Simulation summary

When the (010) surface of LiPoO2Br (space group P21/m) (4.1 Å film) is calculated with HSEsol (remark: doubtful: it includes the strain energy of another functional's geometry), the surface formation energy is 0.4 J m-2.
When the (10-10) face of Hf<sub>2</sub>V<sub>3</sub>Fe intermetallic (space group P6<sub>3</sub>/mmc, no. 194) (8.9 Å slab) is calculated with DFT-HSE06 (remark: doubtful: it includes the strain energy of another functional's geometry), the surface formation energy is 2.5 J m-2.
When the (010) surface of CsTlCu2Cl4 (space group I222) (11.9 Å film) is calculated with DFT-r2SCAN, the surface formation energy is 0.1 J m-2.
We ran DFT-r2SCAN on the (0001) surface of Ni3Au2In2 (space group R-3m) (6.7 Å film) and found that its surface formation energy is 1.2 J m-2.
When the (100) surface of CaScSe2 (space group P4/nmm) (7.9 Å film) is calculated with vdW-DF3-opt2 (remark: doubtful: it includes the strain energy of another functional's geometry), the surface formation energy is 0.9 J m-2.
We ran DFT-HSE06 on the (110) face of Sc<sub>3</sub>AuAl<sub>2</sub> intermetallic (space group P4/mmm, no. 123) (4.8 Å slab) (remark: doubtful: it includes the strain energy of another functional's geometry) and found that its surface formation energy is 1.4 J m-2.
When the (110) face of AgInBi intermetallic (space group F-43m, no. 216) (4.8 Å slab) is calculated with DFT-r2SCAN, the surface formation energy is 0.4 J m-2.
When the (110) surface of La2RuPd (space group Fm-3m) (10.1 Å film) is calculated with DFT-PBEsol, the surface formation energy is 0.8 J m-2.
When the (10-10) face of Zr<sub>3</sub>In intermetallic (space group P6<sub>3</sub>/mmc, no. 194) (10.8 Å slab) is calculated with DFT-r2SCAN, the surface formation energy is 1.8 J m-2.
When the (110) face of rhodium gallium antimonide (RhGaSb) (space group F-43m, no. 216) (4.3 Å slab) is calculated with DFT-r2SCAN, the surface formation energy is 0.9 J m-2.
We ran DFT-PBEsol on the (110) face of ordered Hf<sub>1.5</sub>Zr<sub>0.5</sub>Rh (space group P4/mmm, no. 123) (4.6 Å slab) and found that its surface formation energy is 1.7 J m-2.
We ran rev-vdW-DF2 on the (11-20) face of TaCu<sub>2</sub> intermetallic (space group P6/mmm, no. 191) (10.5 Å slab) (remark: doubtful: it includes the strain energy of another functional's geometry) and found that its surface formation energy is 2.4 J m-2.
We ran DFT-HSE06 on the (110) surface of Pd2AuAg2In2 (space group C2/m) (11.3 Å film) (remark: doubtful: it includes the strain energy of another functional's geometry) and found that its surface formation energy is 1.0 J m-2.
We ran HISS on the (11-20) face of Co<sub>3</sub>Cu intermetallic (space group R-3m, no. 166) (4.9 Å slab) (remark: doubtful: it includes the strain energy of another functional's geometry) and found that its surface formation energy is 1.6 J m-2.
When the (10-10) face of MgScCu<sub>2</sub> intermetallic (space group P6<sub>3</sub>/mmc, no. 194) (3.8 Å slab) is calculated with r²SCAN+rVV10, the surface formation energy is 1.8 J m-2.
When the (100) face of Ag<sub>2</sub>BGaO<sub>4</sub> (space group I-4, no. 82) (9.7 Å slab) is calculated with DFT-PBEsol, the surface formation energy is 1.1 J m-2.
We ran HISS on the (001) face of Ba<sub>4</sub>PdAu intermetallic (space group C2/c, no. 15) (9.5 Å slab) (remark: doubtful: it includes the strain energy of another functional's geometry) and found that its surface formation energy is 0.3 J m-2.
We ran r²SCAN+D3(BJ)-ATM on the (100) face of indium bismuth oxide (InBiO<sub>4</sub>) (space group Cmmm, no. 65) (10.2 Å slab) and found that its surface formation energy is 1.7 J m-2.
We ran PET-OMat-S (machine-learned potential) on the (100) face of SrRuIrGa<sub>2</sub> intermetallic (space group I-4m2, no. 119) (8.5 Å slab) and found that its surface formation energy is 1.3 J m-2.
We ran DFT-PBEsol on the (110) face of Zr<sub>2</sub>MoRh intermetallic (space group Fm-3m, no. 225) (6.9 Å slab) and found that its surface formation energy is 2.3 J m-2.
We ran MACE-MPA-0 (machine-learned potential) on the (110) surface of half-Heusler NiMnSb (space group F-43m) (8.2 Å film) and found that its surface formation energy is 1.1 J m-2.
We ran DFT-PBEsol on the (100) face of Pd<sub>2</sub>PtSn<sub>2</sub> intermetallic (space group Cmc2<sub>1</sub>, no. 36) (8.6 Å slab) and found that its surface formation energy is 1.3 J m-2.
When the (10-10) face of MgAu<sub>2</sub>AgAl<sub>2</sub> intermetallic (space group P-3m1, no. 164) (7.8 Å slab) is calculated with PET-OMat-S (machine-learned potential), the surface formation energy is 0.9 J m-2.
We ran r²SCAN+SOC on the (100) face of rhodium germanide (Rh<sub>2</sub>Ge) (space group Pnma, no. 62) (8.1 Å slab) (remark: doubtful: it includes the strain energy of another functional's geometry) and found that its surface formation energy is 1.9 J m-2.